Relaxed structures from a DFT study of a Si vacancy near the interface of pseudomorphic Ge on Si(001)

They can include metastable forms and reference structures, such as a clean host or a free molecule. Learned potentials proposed many of the starting structures, and made any amorphous part.

A periodic cell (Ge120Si119, charge -3, net moment 1 μB), relaxed in r2SCAN:
239
Lattice="12.174 0 0 0 12.174 0 0 0 33.8162" pbc="T T T"
Ge 7.912 0.61 0.714
Ge 11.564 1.827 0.715
Ge 3.043 3.043 0.714
Ge 6.694 4.262 0.714
Ge 10.346 5.48 0.714
Ge 1.825 6.697 0.715
Ge 5.478 7.914 0.714
Ge 9.129 9.132 0.714
Ge 0.608 10.349 0.713
Ge 4.259 11.566 0.715
Ge -0.001 0 2.181
Ge 3.65 1.217 2.183
Ge 7.303 2.436 2.181
Ge 10.955 3.654 2.181
Ge 2.434 4.87 2.18
Ge 6.086 6.087 2.182
Ge 9.739 7.306 2.182
Ge 1.216 8.524 2.182
Ge 4.869 9.74 2.182
Ge 8.52 10.958 2.182
Ge 1.824 0.609 3.642
Ge 5.478 1.827 3.64
Ge 9.13 3.044 3.641
Ge 0.608 4.262 3.639
Ge 4.259 5.48 3.641
Ge 7.913 6.697 3.64
Ge 11.565 7.914 3.642
Ge 3.043 9.133 3.641
Ge 6.694 10.349 3.642
Ge 10.347 11.565 3.641
Ge 6.086 0.001 5.103
Ge 9.739 1.217 5.102
Ge 1.215 2.436 5.104
Ge 4.868 3.654 5.102
Ge 8.522 4.87 5.102
Ge 0.002 6.088 5.103
Ge 3.652 7.306 5.103
Ge 7.305 8.523 5.102
Ge 10.956 9.74 5.105
Ge 2.434 10.957 5.105
Ge 7.913 0.609 6.564
Ge 11.563 1.825 6.566
Ge 3.042 3.044 6.564
Ge 6.695 4.262 6.562
Ge 10.35 5.478 6.563
Ge 1.827 6.698 6.566
Ge 5.479 7.915 6.564
Ge 9.13 9.131 6.567
Ge 0.609 10.348 6.568
Ge 4.261 11.567 6.567
Ge 0.002 0.001 8.031
Ge 3.652 1.22 8.03
Ge 7.304 2.437 8.025
Ge 10.955 3.651 8.027
Ge 2.437 4.871 8.027
Ge 6.089 6.087 8.025
Ge 9.742 7.303 8.027
Ge 1.216 8.522 8.032
Ge 4.869 9.739 8.029
Ge 8.523 10.958 8.029
Ge 1.829 0.607 9.493
Ge 5.48 1.829 9.489
Ge 9.127 3.047 9.488
Ge 0.609 4.261 9.485
Ge 4.266 5.478 9.488
Ge 7.916 6.694 9.487
Ge 11.563 7.916 9.494
Ge 3.044 9.132 9.492
Ge 6.697 10.349 9.489
Ge 10.349 11.565 9.492
Ge 9.74 1.223 10.95
Ge 7.305 8.519 10.948
Ge 6.093 0.003 10.952
Ge 1.218 2.438 10.951
Ge 4.87 3.653 10.955
Ge 8.524 4.872 10.958
Ge 0 6.085 10.951
Ge 3.653 7.299 10.95
Ge 10.96 9.744 10.96
Ge 2.433 10.954 10.959
Ge 7.922 0.603 12.418
Ge 11.567 1.826 12.41
Ge 3.044 3.037 12.417
Ge 6.696 4.261 12.421
Ge 10.35 5.488 12.421
Ge 1.824 6.695 12.411
Ge 5.478 7.916 12.411
Ge 9.125 9.133 12.415
Ge 0.611 10.348 12.43
Ge 4.269 11.565 12.413
Ge 12.168 0.013 13.883
Ge 3.629 1.202 13.881
Ge 7.306 2.428 13.88
Ge 10.963 3.654 13.874
Ge 2.43 4.867 13.875
Ge 6.088 6.095 13.88
Ge 9.769 7.325 13.885
Ge 1.228 8.511 13.883
Ge 4.86 9.735 13.877
Ge 8.547 10.96 13.891
Ge 5.466 1.814 15.327
Ge 9.143 3.021 15.336
Ge 0.61 4.259 15.349
Ge 4.25 5.502 15.336
Ge 7.929 6.71 15.327
Ge 6.698 10.35 15.325
Ge 1.84 0.52 15.365
Ge 11.56 8.008 15.372
Ge 3.015 9.221 15.356
Ge 10.398 11.471 15.374
Ge 9.752 1.169 16.778
Ge 1.2 2.389 16.777
Ge 4.854 3.654 16.78
Ge 8.537 4.869 16.781
Ge 0.018 6.129 16.776
Ge 3.638 7.355 16.776
Ge 7.378 8.552 16.801
Ge 6.012 12.145 16.801
Ge 11.366 9.869 16.985
Ge 2.043 10.821 16.951
Si 9.282 9.175 18.143
Si 4.101 11.525 18.131
Si 7.893 0.58 18.169
Si 11.596 1.684 18.219
Si 3.014 3.06 18.18
Si 6.695 4.261 18.172
Si 10.377 5.466 18.18
Si 1.79 6.842 18.217
Si 5.497 7.941 18.167
Si 1.122 8.798 19.44
Si 0.077 11.899 19.445
Si 3.617 1.202 19.517
Si 7.298 2.42 19.518
Si 10.977 3.592 19.501
Si 2.41 4.933 19.5
Si 6.089 6.101 19.518
Si 9.769 7.319 19.521
Si 4.835 9.758 19.52
Si 8.546 10.939 19.527
Si 1.774 0.58 20.854
Si 5.459 1.816 20.867
Si 9.137 3.031 20.87
Si 0.607 4.262 20.872
Si 4.249 5.492 20.871
Si 7.928 6.704 20.866
Si 11.611 7.94 20.86
Si 2.989 9.129 20.854
Si 6.689 10.349 20.861
Si 10.392 11.567 20.861
Si 9.745 1.202 22.229
Si 1.219 2.423 22.221
Si 4.86 3.654 22.223
Si 8.526 4.868 22.225
Si 12.169 6.097 22.223
Si 3.639 7.321 22.227
Si 7.297 8.525 22.231
Si 10.944 9.735 22.238
Si 2.441 10.961 22.234
Si 6.087 12.172 22.234
Si 7.915 0.61 23.592
Si 11.565 1.829 23.589
Si 3.037 3.043 23.59
Si 6.692 4.261 23.583
Si 10.35 5.479 23.591
Si 1.822 6.693 23.59
Si 5.471 7.911 23.59
Si 9.123 9.132 23.598
Si 0.607 10.347 23.588
Si 4.26 11.567 23.597
Si -0.001 0 24.951
Si 3.653 1.22 24.956
Si 7.3 2.436 24.951
Si 10.954 3.652 24.954
Si 2.433 4.87 24.953
Si 6.086 6.086 24.952
Si 9.732 7.302 24.954
Si 1.214 8.522 24.952
Si 4.87 9.739 24.956
Si 8.516 10.957 24.958
Si 1.824 0.61 26.315
Si 5.477 1.83 26.319
Si 9.127 3.043 26.315
Si 0.607 4.262 26.316
Si 4.26 5.478 26.316
Si 7.911 6.691 26.319
Si 11.562 7.913 26.314
Si 3.041 9.129 26.315
Si 6.693 10.348 26.321
Si 10.347 11.566 26.316
Si 6.084 0.001 27.681
Si 9.735 1.217 27.677
Si 1.215 2.435 27.679
Si 4.868 3.655 27.68
Si 8.521 4.867 27.681
Si 12.172 6.088 27.678
Si 3.652 7.305 27.678
Si 7.303 8.52 27.679
Si 10.955 9.739 27.678
Si 2.433 10.957 27.677
Si 7.911 0.608 29.042
Si 11.562 1.827 29.039
Si 3.041 3.045 29.041
Si 6.694 4.261 29.043
Si 10.348 5.478 29.041
Si 1.825 6.696 29.039
Si 5.477 7.913 29.041
Si 9.129 9.13 29.041
Si 0.607 10.348 29.039
Si 4.258 11.566 29.041
Si 12.171 0 30.402
Si 3.65 1.218 30.405
Si 7.303 2.434 30.405
Si 10.956 3.652 30.405
Si 2.433 4.871 30.404
Si 6.086 6.088 30.405
Si 9.738 7.304 30.404
Si 1.216 8.522 30.403
Si 4.868 9.74 30.403
Si 8.52 10.956 30.405
Si 1.823 0.609 31.767
Si 5.477 1.826 31.768
Si 9.129 3.044 31.768
Si 0.608 4.261 31.769
Si 4.259 5.479 31.768
Si 7.912 6.697 31.768
Si 11.564 7.914 31.767
Si 3.043 9.131 31.767
Si 6.694 10.349 31.768
Si 10.346 11.566 31.767
Si 6.085 0 33.125
Si 9.738 1.218 33.124
Si 1.216 2.435 33.125
Si 4.868 3.652 33.124
Si 8.52 4.87 33.124
Si 12.173 6.088 33.124
Si 3.651 7.305 33.125
Si 7.303 8.522 33.124
Si 10.955 9.74 33.124
Si 2.433 10.957 33.123

A periodic cell (Ge120Si119, charge -2), relaxed in r2SCAN:
239
Lattice="12.174 0 0 0 12.174 0 0 0 33.8162" pbc="T T T"
Ge 7.914 0.61 0.715
Ge 11.565 1.826 0.715
Ge 3.042 3.044 0.715
Ge 6.695 4.261 0.715
Ge 10.348 5.478 0.715
Ge 1.825 6.696 0.715
Ge 5.477 7.913 0.715
Ge 9.13 9.131 0.715
Ge 0.608 10.348 0.715
Ge 4.26 11.566 0.715
Ge 0 0 2.182
Ge 3.651 1.218 2.182
Ge 7.305 2.436 2.181
Ge 10.958 3.652 2.182
Ge 2.433 4.871 2.182
Ge 6.086 6.087 2.182
Ge 9.739 7.305 2.181
Ge 1.217 8.522 2.182
Ge 4.868 9.739 2.18
Ge 8.523 10.958 2.18
Ge 1.825 0.61 3.642
Ge 5.478 1.827 3.64
Ge 9.132 3.043 3.641
Ge 0.608 4.262 3.645
Ge 4.259 5.48 3.641
Ge 7.913 6.696 3.64
Ge 11.565 7.913 3.642
Ge 3.043 9.132 3.642
Ge 6.695 10.349 3.637
Ge 10.348 11.565 3.642
Ge 6.087 -0.001 5.101
Ge 9.74 1.218 5.104
Ge 1.219 2.435 5.107
Ge 4.868 3.654 5.103
Ge 8.523 4.87 5.103
Ge 12.172 6.089 5.107
Ge 3.651 7.306 5.105
Ge 7.304 8.524 5.101
Ge 10.957 9.739 5.106
Ge 2.433 10.958 5.106
Ge 7.912 0.606 6.563
Ge 11.565 1.826 6.567
Ge 3.047 3.043 6.57
Ge 6.696 4.262 6.562
Ge 10.344 5.481 6.57
Ge 1.825 6.698 6.567
Ge 5.479 7.918 6.563
Ge 9.13 9.13 6.565
Ge 0.608 10.349 6.569
Ge 4.261 11.568 6.565
Ge 0.001 0.002 8.033
Ge 3.659 1.217 8.036
Ge 7.301 2.433 8.023
Ge 10.955 3.654 8.029
Ge 2.436 4.871 8.029
Ge 6.091 6.091 8.022
Ge 9.732 7.307 8.036
Ge 1.216 8.522 8.033
Ge 4.867 9.742 8.029
Ge 8.524 10.956 8.028
Ge 1.831 0.607 9.493
Ge 5.488 1.822 9.501
Ge 9.123 3.043 9.483
Ge 0.608 4.262 9.49
Ge 4.269 5.481 9.483
Ge 7.903 6.702 9.501
Ge 11.56 7.917 9.494
Ge 3.043 9.134 9.494
Ge 6.696 10.349 9.489
Ge 10.348 11.565 9.494
Ge 9.736 1.223 10.949
Ge 4.875 3.658 10.95
Ge 3.655 7.302 10.949
Ge 1.218 2.436 10.952
Ge 8.517 4.867 10.95
Ge -0.001 6.088 10.952
Ge 7.283 8.53 10.969
Ge 10.959 9.743 10.962
Ge 2.432 10.956 10.962
Ge 6.109 12.168 10.969
Ge 7.942 0.59 12.442
Ge 11.564 1.821 12.408
Ge 3.048 3.053 12.406
Ge 6.696 4.262 12.422
Ge 10.344 5.473 12.407
Ge 1.828 6.703 12.408
Ge 5.449 7.934 12.441
Ge 9.121 9.135 12.417
Ge 0.608 10.349 12.433
Ge 4.27 11.563 12.417
Ge 12.167 0.013 13.887
Ge 3.653 1.225 13.858
Ge 7.316 2.428 13.882
Ge 10.962 3.65 13.869
Ge 2.429 4.874 13.869
Ge 6.076 6.096 13.882
Ge 9.739 7.3 13.86
Ge 1.224 8.511 13.886
Ge 4.81 9.753 13.929
Ge 8.582 10.945 13.931
Ge 1.855 0.577 15.327
Ge 5.472 1.827 15.327
Ge 9.155 3.004 15.339
Ge 0.608 4.261 15.334
Ge 4.237 5.519 15.339
Ge 7.919 6.697 15.328
Ge 11.537 7.947 15.329
Ge 6.695 10.349 15.332
Ge 2.937 9.262 15.431
Ge 10.456 11.435 15.433
Ge 9.771 1.153 16.791
Ge 1.203 2.415 16.762
Ge 4.852 3.667 16.779
Ge 8.538 4.856 16.779
Ge 0.013 6.107 16.762
Ge 3.619 7.369 16.791
Ge 7.383 8.547 16.8
Ge 6.007 12.151 16.8
Ge 11.42 9.722 16.993
Ge 1.972 10.975 16.988
Si 9.3 9.151 18.144
Si 4.088 11.546 18.142
Si 7.894 0.577 18.169
Si 11.618 1.7 18.217
Si 3.014 3.066 18.177
Si 6.695 4.261 18.175
Si 10.375 5.457 18.178
Si 1.771 6.822 18.217
Si 5.495 7.946 18.169
Si 1.015 8.762 19.405
Si 0.196 11.933 19.406
Si 3.637 1.227 19.53
Si 7.311 2.423 19.519
Si 10.984 3.595 19.504
Si 2.405 4.928 19.503
Si 6.078 6.1 19.519
Si 9.751 7.295 19.531
Si 4.817 9.764 19.514
Si 8.57 10.933 19.515
Si 2.931 9.144 20.804
Si 6.694 10.348 20.847
Si 10.456 11.553 20.806
Si 1.804 0.619 20.882
Si 5.477 1.828 20.873
Si 9.149 3.027 20.871
Si 0.607 4.261 20.878
Si 4.239 5.495 20.871
Si 7.911 6.694 20.873
Si 11.584 7.902 20.884
Si 9.775 1.181 22.2
Si 1.223 2.441 22.241
Si 4.862 3.662 22.227
Si 8.526 4.86 22.227
Si 12.165 6.08 22.242
Si 3.613 7.341 22.2
Si 7.291 8.526 22.227
Si 10.948 9.733 22.226
Si 2.439 10.963 22.225
Si 6.097 12.17 22.227
Si 7.934 0.605 23.574
Si 11.566 1.827 23.591
Si 3.045 3.05 23.6
Si 6.694 4.261 23.586
Si 10.343 5.472 23.6
Si 1.822 6.694 23.591
Si 5.453 7.917 23.574
Si 9.122 9.136 23.588
Si 0.607 10.348 23.584
Si 4.265 11.559 23.587
Si 7.309 2.429 24.942
Si 6.079 6.092 24.942
Si 3.657 1.215 24.95
Si 10.95 3.646 24.959
Si 2.438 4.875 24.959
Si 9.731 7.307 24.95
Si 1.213 8.524 24.951
Si 4.87 9.738 24.954
Si 8.518 10.957 24.954
Si 0.001 12.172 24.951
Si 1.827 0.608 26.312
Si 5.483 1.824 26.311
Si 9.125 3.04 26.317
Si 0.607 4.261 26.314
Si 4.263 5.481 26.317
Si 7.905 6.697 26.311
Si 11.561 7.913 26.312
Si 3.041 9.13 26.314
Si 6.694 10.348 26.317
Si 10.347 11.565 26.314
Si 6.086 0 27.679
Si 9.736 1.215 27.679
Si 1.218 2.434 27.676
Si 4.872 3.651 27.675
Si 8.517 4.87 27.675
Si 12.171 6.087 27.676
Si 3.653 7.307 27.679
Si 7.303 8.522 27.679
Si 10.954 9.739 27.677
Si 2.434 10.956 27.677
Si 7.911 0.606 29.043
Si 11.564 1.826 29.038
Si 3.044 3.043 29.038
Si 6.694 4.261 29.041
Si 10.345 5.478 29.038
Si 1.825 6.696 29.038
Si 5.478 7.915 29.043
Si 9.13 9.13 29.041
Si 0.608 10.348 29.039
Si 4.259 11.566 29.041
Si -0.001 0 30.402
Si 3.651 1.218 30.403
Si 7.304 2.434 30.404
Si 10.955 3.652 30.401
Si 2.434 4.87 30.401
Si 6.086 6.087 30.404
Si 9.738 7.303 30.403
Si 1.217 8.522 30.402
Si 4.869 9.741 30.405
Si 8.52 10.955 30.405
Si 1.825 0.609 31.766
Si 5.477 1.826 31.767
Si 9.13 3.044 31.766
Si 0.608 4.261 31.765
Si 4.259 5.478 31.766
Si 7.912 6.695 31.767
Si 11.565 7.913 31.766
Si 3.042 9.131 31.766
Si 6.695 10.348 31.769
Si 10.347 11.565 31.767
Si 6.087 0.001 33.126
Si 9.739 1.218 33.124
Si 1.217 2.435 33.124
Si 4.868 3.653 33.125
Si 8.522 4.87 33.125
Si 0 6.087 33.124
Si 3.651 7.304 33.125
Si 7.304 8.521 33.126
Si 10.956 9.739 33.124
Si 2.434 10.957 33.124

A periodic cell (Ge120Si119, charge -1, net moment 1 μB), relaxed in r2SCAN:
239
Lattice="12.174 0 0 0 12.174 0 0 0 33.8162" pbc="T T T"
Ge 7.913 0.609 0.716
Ge 11.565 1.826 0.716
Ge 3.043 3.044 0.716
Ge 6.695 4.261 0.715
Ge 10.348 5.479 0.716
Ge 1.825 6.697 0.716
Ge 5.477 7.914 0.716
Ge 9.13 9.131 0.715
Ge 0.608 10.348 0.716
Ge 4.26 11.566 0.715
Ge -0.001 0 2.181
Ge 3.652 1.217 2.18
Ge 7.305 2.435 2.18
Ge 10.957 3.652 2.18
Ge 2.433 4.871 2.18
Ge 6.086 6.088 2.179
Ge 9.739 7.306 2.18
Ge 1.217 8.523 2.181
Ge 4.869 9.741 2.18
Ge 8.521 10.956 2.18
Ge 1.825 0.609 3.639
Ge 5.478 1.827 3.637
Ge 9.131 3.044 3.637
Ge 0.608 4.262 3.638
Ge 4.259 5.481 3.637
Ge 7.912 6.697 3.637
Ge 11.565 7.915 3.639
Ge 3.043 9.134 3.639
Ge 6.695 10.349 3.638
Ge 10.346 11.564 3.639
Ge 6.087 0.002 5.099
Ge 9.737 1.217 5.099
Ge 1.217 2.436 5.099
Ge 4.868 3.653 5.096
Ge 8.522 4.871 5.096
Ge -0.001 6.088 5.099
Ge 3.653 7.307 5.099
Ge 7.303 8.523 5.099
Ge 10.956 9.739 5.102
Ge 2.434 10.959 5.102
Ge 7.911 0.61 6.562
Ge 11.563 1.825 6.557
Ge 3.044 3.044 6.558
Ge 6.695 4.262 6.552
Ge 10.346 5.481 6.558
Ge 1.827 6.7 6.557
Ge 5.478 7.915 6.562
Ge 9.128 9.13 6.56
Ge 0.608 10.349 6.562
Ge 4.261 11.569 6.56
Ge -0.001 0.003 8.023
Ge 3.654 1.22 8.023
Ge 7.3 2.441 8.018
Ge 10.952 3.652 8.014
Ge 2.438 4.873 8.014
Ge 6.089 6.084 8.018
Ge 9.735 7.305 8.023
Ge 1.216 8.522 8.023
Ge 4.868 9.742 8.021
Ge 8.521 10.957 8.021
Ge 1.828 0.609 9.482
Ge 5.479 1.831 9.486
Ge 9.122 3.056 9.477
Ge 0.608 4.263 9.465
Ge 4.267 5.47 9.478
Ge 7.91 6.694 9.486
Ge 11.561 7.917 9.482
Ge 3.044 9.13 9.482
Ge 6.695 10.35 9.483
Ge 10.345 11.569 9.482
Ge 6.095 0.003 10.945
Ge 9.729 1.23 10.931
Ge 1.221 2.446 10.929
Ge 12.169 6.079 10.929
Ge 3.66 7.295 10.932
Ge 7.294 8.521 10.945
Ge 10.959 9.746 10.945
Ge 2.43 10.954 10.945
Ge 4.866 3.65 10.957
Ge 8.523 4.876 10.957
Ge 7.92 0.614 12.412
Ge 11.556 1.859 12.373
Ge 3.036 3.032 12.414
Ge 6.694 4.263 12.42
Ge 10.354 5.494 12.414
Ge 1.833 6.667 12.374
Ge 5.469 7.912 12.413
Ge 9.124 9.138 12.403
Ge 0.608 10.35 12.415
Ge 4.265 11.562 12.403
Ge 12.15 0.043 13.827
Ge 1.238 8.483 13.827
Ge 3.626 1.191 13.874
Ge 7.294 2.428 13.881
Ge 10.955 3.662 13.87
Ge 2.434 4.863 13.871
Ge 6.095 6.098 13.881
Ge 9.764 7.335 13.874
Ge 4.86 9.742 13.876
Ge 8.529 10.957 13.875
Ge 1.79 0.55 15.339
Ge 5.448 1.81 15.331
Ge 9.132 3.03 15.334
Ge 0.607 4.262 15.341
Ge 4.257 5.495 15.335
Ge 7.941 6.714 15.331
Ge 11.599 7.975 15.34
Ge 3.004 9.165 15.332
Ge 6.695 10.35 15.335
Ge 10.385 11.534 15.332
Ge 9.71 1.179 16.785
Ge 1.173 2.397 16.785
Ge 4.848 3.65 16.786
Ge 8.541 4.874 16.786
Ge 0.041 6.128 16.785
Ge 3.677 7.345 16.785
Ge 7.451 8.576 16.799
Ge 11.41 9.905 16.841
Ge 1.979 10.795 16.841
Ge 5.937 12.122 16.799
Si 7.841 0.571 18.172
Si 11.566 1.694 18.229
Si 3.002 3.052 18.181
Si 6.694 4.261 18.175
Si 10.387 5.471 18.181
Si 1.823 6.829 18.23
Si 5.548 7.952 18.172
Si 9.381 9.21 18.164
Si 4.008 11.487 18.164
Si 3.587 1.198 19.527
Si 7.287 2.421 19.523
Si 10.972 3.603 19.513
Si 2.418 4.919 19.514
Si 6.102 6.102 19.524
Si 9.802 7.325 19.527
Si 1.161 8.759 19.477
Si 4.831 9.742 19.531
Si 8.558 10.955 19.531
Si 0.053 11.937 19.476
Si 1.763 0.583 20.882
Si 5.449 1.807 20.867
Si 9.131 3.033 20.877
Si 0.608 4.261 20.884
Si 4.258 5.489 20.877
Si 7.94 6.714 20.867
Si 11.626 7.937 20.883
Si 3.006 9.114 20.89
Si 6.694 10.348 20.86
Si 10.383 11.582 20.889
Si 1.212 2.428 22.241
Si 4.86 3.648 22.227
Si 8.53 4.874 22.227
Si 0.003 6.093 22.242
Si 7.299 8.525 22.235
Si 10.948 9.738 22.248
Si 2.441 10.957 22.248
Si 6.09 12.17 22.235
Si 9.742 1.217 22.25
Si 3.648 7.305 22.25
Si 7.912 0.612 23.602
Si 11.563 1.834 23.609
Si 3.039 3.042 23.6
Si 6.695 4.26 23.584
Si 10.351 5.478 23.6
Si 1.827 6.687 23.61
Si 5.478 7.909 23.602
Si 9.124 9.131 23.604
Si 0.608 10.347 23.603
Si 4.265 11.563 23.604
Si 0 0 24.964
Si 3.657 1.219 24.962
Si 7.301 2.439 24.959
Si 10.954 3.655 24.969
Si 2.437 4.865 24.969
Si 6.09 6.081 24.959
Si 9.733 7.302 24.962
Si 1.216 8.52 24.964
Si 4.873 9.737 24.964
Si 8.517 10.958 24.964
Si 1.828 0.609 26.322
Si 5.478 1.831 26.326
Si 9.127 3.043 26.325
Si 0.608 4.26 26.328
Si 4.264 5.477 26.325
Si 7.913 6.689 26.326
Si 11.563 7.911 26.322
Si 3.044 9.129 26.323
Si 6.695 10.347 26.328
Si 10.347 11.565 26.323
Si 6.087 0.002 27.686
Si 9.736 1.216 27.685
Si 1.218 2.433 27.687
Si 4.87 3.653 27.69
Si 8.521 4.867 27.69
Si -0.001 6.087 27.687
Si 3.654 7.304 27.685
Si 7.304 8.519 27.686
Si 10.955 9.738 27.684
Si 2.436 10.956 27.684
Si 7.912 0.608 29.048
Si 11.564 1.825 29.046
Si 3.043 3.044 29.049
Si 10.349 5.477 29.049
Si 1.827 6.696 29.046
Si 5.479 7.913 29.048
Si 9.131 9.128 29.046
Si 0.609 10.347 29.044
Si 4.261 11.566 29.046
Si 6.696 4.26 29.051
Si 3.652 1.217 30.409
Si 7.305 2.433 30.411
Si 10.957 3.65 30.409
Si 2.434 4.87 30.409
Si 6.087 6.087 30.41
Si 9.74 7.303 30.409
Si 1.218 8.522 30.407
Si 4.87 9.74 30.408
Si 8.521 10.954 30.408
Si -0.001 12.172 30.407
Si 1.825 0.608 31.77
Si 5.478 1.825 31.772
Si 9.131 3.043 31.772
Si 0.609 4.26 31.772
Si 4.26 5.478 31.771
Si 7.913 6.695 31.771
Si 11.566 7.913 31.77
Si 3.044 9.131 31.77
Si 6.696 10.347 31.771
Si 10.348 11.564 31.77
Si 6.087 -0.001 33.128
Si 9.74 1.216 33.127
Si 1.218 2.434 33.128
Si 4.869 3.652 33.128
Si 8.522 4.869 33.128
Si 0 6.087 33.128
Si 3.652 7.305 33.127
Si 7.304 8.521 33.128
Si 10.957 9.738 33.127
Si 2.434 10.956 33.127
